Simulation summary

PET-MAD-S 1.6 (machine-learned potential) run on Al1 Rh1 Ru1 Ti1 (space group P4mm) finished: shear modulus (VRH average) = 102.8 GPa, Young's modulus E in the Hill approximation = 259.7 GPa, elastic stiffness constant C11 = 347.6 GPa, elastic stiffness constant C12 = 120.5 GPa, elastic stiffness constant C13 = 86.95 GPa, elastic stiffness constant C33 = 363.0 GPa
GGA-PBEsol run on Mo1 Ta1 (space group Cmmm) finished: density of states within about 0.2 eV of the Fermi energy = 0.677 states/eV per atom, ⟨v_F⟩ = 6.870 10⁵ m/s
GGA-PBEsol run on RbCd4As3 (space group R-3m), Si substituting for As (8-fold site), 1 in 12 finished: unit cell dimension a = 4.454 Å, lattice constant c = 36.60 Å, mean dopant-site bond length (CN = 8) = 2.788 Å, lattice volume change on a per-atom basis = -0.901 %
GGA-PBEsol run on Al1 In2 Sb3 (space group I-4m2) finished: volume per atom = 32.7 Å³/atom
MACE-MPA-0 (machine-learned potential) run on Al1 As2 In2 Sb1 (space group I-4m2), neutral point defect V(Al), -3% biaxial strain in the (001) plane of the ordered structure, 30-atom supercell, referenced to the pure elements finished: defect formation energy = 2.24 eV
HSE06@PBE run on Na1 S1 Sb1 Se1 (11-20) surface (space group R3m), 6.1 Å thick film finished: E_vac − E_CBM = 3.84 eV
vdW-DF-cx run on N4 Ti1 Zr3 (space group R-3m) finished: density of states within about 0.4 eV of the Fermi energy = 0.351 states/eV per atom
GGA-PBEsol run on NaCl-type GdN (001) surface, 4.9 Å thick film finished: nearest-neighbor distance averaged over all atoms = 2.244 Å, z_max − z_min of the slab's atomic positions = 2.364 Å, minimum interatomic distance = 2.244 Å
revPBE run on InGa2Al3Te6, sheet (remark: doubtful) finished: E_vac − E_CBM = 3.32 eV
PW91 run on Nb1 P1 (110) surface (space group I41md), 5.9 Å thick film (remark: doubtful: it includes the strain energy of another functional's geometry) finished: surface energy = 2.15 J m-2
DFT-LDA run on C2 Si1 Ti1 (space group P3m1), point defect Ta(Ti) (site 2 of 3), 1/9 substitution (remark: doubtful: it includes the strain energy of another functional's geometry) finished: substitution energy E_sub = 0.77 eV
MACE-MPA-0 (machine-learned potential) run on Mo4 S3 Te5 (space group Cm), point defect Se(S) (site 3 of 3), 1/6 substitution (remark: doubtful: it includes the strain energy of another functional's geometry) finished: substitution energy E_sub = 0.14 eV
GGA-PBE run on Ga1 In1 Sb2 (space group P3m1) finished: volume per atom = 33.3 Å³/atom
PET-OMat-S+D3(BJ) (machine-learned potential) run on Mo1 S2 Se2 W1 (space group P3m1), point defect Cl(S) (next to 3 Mo), biaxial ε_∥ = -1.5% on (0001), doping level 1/8 finished: substitution energy E_sub = 0.49 eV
DFT-LDA run on Ge2 S2 Se1 Sn2 Te1 (space group Pm) (remark: doubtful: the gap is so narrow that the bands may be inverted) finished: hole effective mass m_h* harmonically averaged over directions = 0.268 m0
MACE-MPA-0 (machine-learned potential) run on Sb4S3Te3, N substituting for S (5-fold site) in a sheet, 1 in 6 finished: substitution energy E_sub = 2.23 eV
r²SCAN run on Co1 Ni1 Si4 (001) surface (space group C2/m), 12.9 Å thick film finished: vacuum work function = 5.08 eV
PBE+D3(BJ) run on Mo1 S8 Ta1 W2 (space group Pmm2) finished: density of states within about 0.4 eV of the Fermi energy = 0.216 states/eV per atom
DFT-LDA run on hcp Co (space group P63/mmc), (0001) surface, 11.9 Å film finished: magnetic moment = 1.58 μ_B/atom
GGA-PBEsol run on Al2PAs (space group R3m), under +4.5% of biaxial strain in the (0001) plane ({111} on the underlying cubic axes) finished: unit cell dimension a = 4.119 Å, lattice constant c = 18.88 Å
PET-MAD-S 1.6+D3(BJ) (machine-learned potential) run on As2 Ca1 Cd2 (11-20) surface (space group P-3m1), 4.4 Å thick film finished: surface energy = 0.85 J m-2
HSE run on Bi1 I1 Se1 (space group Pnma) finished: theoretical E_g = 2.24 eV [experimental value: band gap = 1.32 eV (SbSI type)]
GGA-PBE run on rutile VO2 (001) surface, 4.3 Å thick film finished: nearest-neighbor distance averaged over all atoms = 1.809 Å, z_max − z_min of the slab's atomic positions = 2.756 Å, minimum interatomic distance = 1.797 Å
MACE-MPA-0 (machine-learned potential) run on fluorite-type CoSi2 (space group Fm-3m), (111) surface, 18.3 Å film finished: surface energy = 1.51 J m-2